Simulation summary

Q: What does RPBE give for the surface vacancy V_Al on L1_2-structured Al3Lu(111) with a mixed Al–Lu top layer (bulk-terminated surface) (remark: the same calculation in r2SCAN missed its lab check on pure metals' adatoms; this ideal face wouldn't be stable in equilibrium)?
A: The barrier height for migration is 1.06 eV, the sum of formation and migration energies for diffusion, stoichiometric composition at 300 °C is 1.74 eV and the migration barrier counted from the lowest metastable state on its path is 0.91 eV.

Q: What does r²SCAN+rVV10 give for the band of the bend of OH bonded to Ta (the 2nd highest in wavenumber of 3 such; 2 modes per cell) on a-Ta2O5 surface at a coverage of 4.7 OH/nm² (in-plane cell area of 1.3 nm²) (remark: not checked against measurements; one small patch, and a learned potential made the glass)?
A: The absolute IR intensity A per cell (E-field perpendicular to the surface) is 98 km/mol.